crystal & case & theory & remark & zinc-nitrogen distance in the activated complex (bond being broken) [Å] & net Bader charge on the adsorbate in the activated complex [e] & ZPE(TS) − ZPE(reactant state) [eV] \\
\hline
the reaction Zn(Me-amd)* → Zn* + Me-amd* on Co(0001) & Me-amd: N,N'-dimethylacetamidinate & rev-vdW-DF2 & the saddle has no imaginary mode on a rigid slab & 2.34 & -0.50 & -0.04 \\